| Compound | Functional | Remark | Gate dielectric density [g cm⁻³] | High-frequency dielectric constant of the insulator |
|---|---|---|---|---|
| a-B0.6Hf0.4O1.7–4H-SiC interface | r2SCAN meta-GGA | a learned potential made the glass | 4.866 | 2.815 |
| a-In0.6Ti0.4O1.7–GaN interface | r2SCAN meta-GGA | a learned potential made the glass | 5.339 | 4.363 |
| a-Si0.7Mg0.3O1.7–SiGe interface | r2SCAN meta-GGA | a learned potential made the glass; this method failed its lab check | 2.365 | 2.247 |
| a-Si0.6Al0.4O1.8–GaN interface | r2SCAN meta-GGA | a learned potential made the glass | 2.327 | 2.228 |